DFT results

MACE-MPA-0 (machine-learned potential) gives EuSnN2 (P3m1) (ε_biax = +0.8% in the (0001) plane) a cell volume per atom of 18.0 Å³ per atom. DFT (PBEsol) gives ordered Hf0.25Zr0.5Ti0.25O2 (C222) (ordered C222 structure with 50% unlike-atom pairs) a cell volume per atom of 13.4 Å³ per atom.